First-principles data

With PBEsol, we obtain for a neutral Hg vacancy in LaPdHg (space group P31m) (27-atom cell) a density of electronic states g(E) within roughly 0.4 eV on either side of the Fermi level of 0.693 states/eV per atom.

Calculations on a neutral Cd vacancy (site 1 of 4) in Cd8STe7 (space group Amm2) (32-atom cell) with r2SCAN yield an average outward displacement of the defect's nearest neighbors of -0.147 Å and a displacement d_max of the most displaced host atom of 0.278 Å.

Calculations on a neutral Si monovacancy (next to 4 Fe) in Sr4Fe3IrSi4 (strontium iron iridium silicide) (space group P-4m2) (24-atom cell) with LDA yield a density of electronic states g(E) within roughly 0.4 eV on either side of the Fermi level of 0.872 states/eV per atom, an electron spin polarization in an energy window around E_F of -14.78 %, a total spin moment m_s of the cell of 4.35 Bohr magnetons and a largest on-site spin moment of 1.266 Bohr magnetons.

With PET-OMat-S (machine-learned potential), we obtain for a neutral Al monovacancy (site 1 of 3) in Ti-Al compound TiAl5 (space group Cmmm) (36-atom cell, Al-rich) a defect formation energy of 1.23 eV.

With r2SCAN, we obtain for Sc substituting for Y (next to 4 Au and 4 Ga) in Y3Au2Ga (space group P4/mmm) (1 in 12) a lattice parameter along the a axis of 3.566 Å, a lattice constant c of 10.69 Å, an average distance from the dopant site to its 8 nearest neighbors of 2.953 Å and a ΔV/V (per-atom volumes) of -1.438 %.

With HSE06, we obtain for a neutral Ca interstitial in Cs2CaH4 (space group I4/mmm) (35-atom cell) (remark: doubtful: the moment doesn't fit the electron count, so bands are partly filled on this k-mesh) a calculated largest E_g near the Fermi energy of 3.555 eV, a calculated gap between the highest occupied and lowest unoccupied levels of 0.000 eV, a total spin moment m_s of the cell of 1 Bohr magnetons and a largest on-site spin moment of 0.131 Bohr magnetons.

Calculations on the (110) face of Zr-Ti-Pd-In compound ZrTiPdIn (space group P4mm) (10.6 Å film) with PBEsol yield a density of electronic states g(E) within roughly 0.2 eV on either side of the Fermi level of 0.961 states/eV per atom.

With MACE-MPA-0 (machine-learned potential), we obtain for Ag2Cu5 (space group I4/mmm) (remark: without LO-TO splitting) a top zone-centre optical mode of 221 1/cm.

Calculations on HfZr3Ta2W2Si4 (space group Pm) with TM (remark: doubtful: it includes the strain energy of another functional's geometry) yield a mixing enthalpy with respect to Pmn21 Hf2TaWSi2 and Pmn21 Zr2TaWSi2 of 0.369 meV/atom.

Calculations on a slab model of the (001) surface of Au-Cu compound Au3Cu2 (about 13 Å thick ({111} on the underlying tetragonal axes), with Pd for the outermost Au) with PBEsol yield a density of electronic states g(E) within roughly 0.2 eV on either side of the Fermi level of 0.323 states/eV per atom.

Calculations on a slab model of the (100) surface of Cu-Al compound CuAl8 (about 8 Å thick ({110} on the underlying cubic axes)) with BEEF-vdW yield a density of electronic states g(E) within roughly 0.2 eV on either side of the Fermi level of 0.354 states/eV per atom.

With HSE06, we obtain for Pt substituting for Au in Mg-Au-Zn compound Mg3Au2Zn (space group P4/mmm) (1 in 16) a density of electronic states g(E) within roughly 0.4 eV on either side of the Fermi level of 0.236 states/eV per atom.

With HSE06, we obtain for the (100) face of Ti2Nb3N5 (titanium niobium nitride) (space group C2/m) (10.2 Å film) (remark: doubtful: it includes the strain energy of another functional's geometry) a surface energy of 1.60 J m-2.

With r2SCAN, we obtain for CsSnSbBr6 (space group P312) (remark: without LO-TO splitting) a top zone-centre optical mode of 169 1/cm.

Calculations on Cl substituting for B in iridium monoboride (space group P-6m2) (1 in 18) with PBEsol yield a substitution energy of 3.96 eV.

With PBEsol+DMFT, we obtain for Cd substituting for Cu in Rb2Cu2TiS4 (rubidium copper titanium sulfide) (space group P42/mcm) (1 in 8) a maximum long-time d-shell magnetic moment in the paramagnetic phase of 0.553 Bohr magnetons and a largest unscreened (instantaneous) d-shell local moment of 1.517 Bohr magnetons.

Calculations on the (10-11) face of Cu-Al compound CuAl4 (space group R-3m) (7.3 Å film) with HISS yield a WF of 4.42 eV.

With r2SCAN, we obtain for the (110) face of TiW2CrN2 (titanium tungsten chromium nitride) (space group P4mm) (8.4 Å film) a surface energy of 2.19 J m-2.

With PBEsol, we obtain for the (100) surface of Hf4AlP (space group I422) (9.8 Å film) a surface energy of 2.52 J m-2.

With r2SCAN, we obtain for K substituting for Ba in cubic BaFeO3 (1 in 8) (remark: doubtful) an electron spin polarization in an energy window around E_F of 20.53 %.

Calculations on a (010)-oriented In2Ga3N3As2 surface (space group Cm) (3.6 Å film) with HSE06 (remark: doubtful: it includes the strain energy of another functional's geometry) yield a surface energy of 0.37 J m-2.

With HISS, we obtain for the (100) face of V-Al compound V4Al3 (space group I4/mmm) (6.2 Å film) a calculated energy gap of 0.00 eV.

With MS1, we obtain for monoclinic tungstic oxide (space group P21/c) (remark: doubtful: it includes the strain energy of another functional's geometry) a heat of formation of -2.11 eV per atom. Experiment gives it a formation enthalpy of -200.8 kcal/mol, or -2.177 eV/atom (yellow, 298 K).

With PBEsol, we obtain for O substituting for C (next to 4 Si) in Ge7Si7C2 (space group P1) (1 in 4) a substitution energy of -3.37 eV.